formula	symmetry	functional	ΔEf [eV/atom]
Co4Pt3	I4/mmm	r²SCAN	-0.08